Compound  Symmetry  Case  Method  Remark  Result
ZnPdTeO₆  P3̄1c  at 600 K  r2SCAN meta-GGA  -  frequency at which the normalised accumulated lattice thermal conductivity reaches 50% 75 cm^-1; frequency at which the normalised accumulated lattice thermal conductivity reaches 90% 239 cm^-1
hexagonal Li2O2  P63/mmc  -  r2SCAN meta-GGA  -  a-axis thermal pressure coefficient at 300 K 6.5 MPa/K; thermal pressure slope ∂Pth/∂T along b at 300 K 6.5 MPa/K; temperature derivative of thermal pressure in the c direction at 300 K 4.9 MPa/K
In2Se3  P-3m1  -  HSE06+SOC  -  intrinsic charge-carrier density (ni, 600 K) 4.6e+17 per cm³; intrinsic charge-carrier density (ni, 900 K) 5.7e+18 per cm³
GaSiPS  P3m1  at 300 K  r²SCAN+rVV10  -  median MFP of heat-carrying phonons 150 nm; median speed of heat-carrying phonons 3.2 km/s; median phonon scattering time for heat-carrying modes 52 ps
Ag2HgGeS4  I-42m  -  r2SCAN meta-GGA  -  volume 23.1 Å³/atom
rubidium magnesium hydride (Rb₃MgH₅)  I4/mcm  CB electrons  r²SCAN+SOC  -  S at carrier concentration 1e+18 cm⁻³ and T = 900 K -719 μV/K; S at carrier concentration 1e+19 cm⁻³ and T = 900 K -521 μV/K; S at carrier concentration 1e+20 cm⁻³ and T = 900 K -324 μV/K; S at carrier concentration 1e+21 cm⁻³ and T = 900 K -140 μV/K
NiGeS3  C2/m  holes  r²SCAN+SOC  The undoped crystal's own electrons and holes change the coefficient by 10 μV/K or more up to 10¹⁹ per cm³ at 900 K, and the second set's often at heavier doping and lower temperature too. Those values, of which some even have their sign reversed, hang on the gap, and on giving electrons and holes the same relaxation time. r2SCAN usually makes a gap too narrow  S at carrier concentration 1e+18 cm⁻³ and T = 300 K 650 μV/K; S at carrier concentration 1e+19 cm⁻³ and T = 300 K 453 μV/K; S at carrier concentration 1e+20 cm⁻³ and T = 300 K 263 μV/K; S at carrier concentration 1e+21 cm⁻³ and T = 300 K 118 μV/K
silver mercury tin sulfide (Ag₂HgSnS₄)  I4̄2m  -  r²SCAN+SOC  The undoped crystal's own electrons and holes change the coefficient by 10 μV/K or more up to 10¹⁹ per cm³ at 600 K and up to 10²⁰ at 900 K, and the second set's often at heavier doping and lower temperature too. Those values, of which some even have their sign reversed, hang on the gap, and on giving electrons and holes the same relaxation time. r2SCAN usually makes a gap too narrow. HSE06 gives these bands a gap of 0.96 eV  intrinsic thermopower at 300 K with a scattering rate proportional to the density of states -450 μV/K; intrinsic thermopower at 600 K with a scattering rate proportional to the density of states -209 μV/K; intrinsic thermopower at 900 K with a scattering rate proportional to the density of states -135 μV/K